First-principles data

Ni6GeAs in P4/mmm, No. 123 by DFT (r2SCAN) -> formation energy -0.18 eV/atom
NiRhZnGe in I-4m2 by DFT (r2SCAN) -> formation energy -0.33 eV/atom
AuAg4Pd5 in P4/mmm, No. 123 by DFT (r2SCAN) -> formation energy -0.07 eV/atom
Ga2PtIrCa in P4/nmm, No. 129 by DFT (r2SCAN) -> formation energy -0.83 eV/atom